{"compound": "VPt3", "space_group": "P21/m", "system": "(001) surface, 8.9 Å film", "method": "r2SCAN", "remark": "doubtful", "surface formation energy [J m⁻²]": 1.85}
{"compound": "SrPdAl3", "space_group": "I4mm", "system": "(100) surface, 6.5 Å film", "method": "mBEEF", "remark": "doubtful: it includes the strain energy of another functional's geometry", "surface formation energy [J m⁻²]": 1.01}